Relaxed structures from a DFT study of these cases:
- the B step (close-packed, with a triangular microfacet) on the (111) surface of Co (Fm-3m); unreconstructed, one layer high, from the vicinal (775) surface with terraces 13.4 Å wide
- the (775) surface of Co (Fm-3m); unreconstructed, vicinal to (111)

They can include metastable forms, forms that only their symmetry keeps from distorting, and reference structures, such as a clean host or a free molecule. Many lattices were held, and may come from another functional.

A slab (57 Co atoms, net moment 92.5 μB), relaxed in PBEsol:
57
Lattice="2.4482 0 0 1.2241 13.576 0 0 0 29.5" pbc="T T F"
Co 1.224 9.213 6.119
Co 2.448 11.267 6.379
Co 1.224 13.349 6.684
Co 1.224 1.866 6.986
Co 2.448 3.955 7.291
Co 1.224 6.051 7.58
Co 2.448 8.128 7.84
Co 1.224 10.256 8.19
Co 2.448 12.364 8.498
Co 2.448 0.886 8.8
Co 1.224 2.982 9.107
Co 2.448 5.077 9.406
Co 1.224 7.159 9.738
Co 2.448 9.25 10.061
Co 1.224 11.358 10.397
Co 2.448 13.461 10.702
Co 2.448 1.985 11.013
Co 1.224 4.084 11.315
Co 2.448 6.18 11.626
Co 1.224 8.279 11.937
Co 2.448 10.372 12.253
Co 1.224 12.47 12.564
Co 1.224 0.992 12.872
Co 2.448 3.092 13.183
Co 1.224 5.187 13.496
Co 2.448 7.284 13.811
Co 1.224 9.377 14.128
Co 2.448 11.479 14.439
Co 0 0 14.75
Co 1.224 2.097 15.061
Co 2.448 4.199 15.372
Co 1.224 6.292 15.689
Co 2.448 8.389 16.004
Co 1.224 10.484 16.317
Co 2.448 12.584 16.628
Co 2.448 1.106 16.936
Co 1.224 3.204 17.247
Co 2.448 5.298 17.563
Co 1.224 7.396 17.874
Co 2.448 9.492 18.185
Co 1.224 11.591 18.487
Co 1.224 0.115 18.798
Co 2.448 2.218 19.103
Co 1.224 4.326 19.439
Co 2.448 6.417 19.762
Co 1.224 8.499 20.094
Co 2.448 10.594 20.393
Co 1.224 12.69 20.7
Co 1.224 1.212 21.002
Co 2.448 3.32 21.31
Co 1.224 5.448 21.66
Co 2.448 7.525 21.92
Co 1.224 9.621 22.209
Co 2.448 11.71 22.514
Co 2.448 0.227 22.816
Co 1.224 2.309 23.121
Co 2.448 4.363 23.381

A slab (41 Co atoms, net moment 67.1 μB), relaxed in PBEsol:
41
Lattice="2.4482 0 0 1.2241 13.576 0 0 0 24.5" pbc="T T F"
Co 2.448 12.411 6.116
Co 2.448 0.885 6.381
Co 1.224 2.972 6.682
Co 2.448 5.064 6.989
Co 1.224 7.15 7.299
Co 2.448 9.246 7.582
Co 1.224 11.325 7.841
Co 2.448 13.449 8.188
Co 2.448 1.984 8.496
Co 1.224 4.077 8.802
Co 2.448 6.171 9.113
Co 1.224 8.276 9.408
Co 2.448 10.366 9.732
Co 1.224 12.453 10.062
Co 1.224 0.985 10.394
Co 2.448 3.085 10.706
Co 1.224 5.183 11.02
Co 2.448 7.286 11.324
Co 1.224 9.385 11.623
Co 2.448 11.484 11.938
Co 0 0 12.25
Co 1.224 2.092 12.562
Co 2.448 4.191 12.877
Co 1.224 6.29 13.176
Co 2.448 8.393 13.48
Co 1.224 10.491 13.794
Co 2.448 12.591 14.106
Co 2.448 1.123 14.438
Co 1.224 3.21 14.768
Co 2.448 5.3 15.092
Co 1.224 7.405 15.387
Co 2.448 9.499 15.698
Co 1.224 11.592 16.004
Co 1.224 0.127 16.312
Co 2.448 2.252 16.659
Co 1.224 4.33 16.918
Co 2.448 6.426 17.201
Co 1.224 8.512 17.511
Co 2.448 10.604 17.818
Co 1.224 12.691 18.119
Co 1.224 1.165 18.384
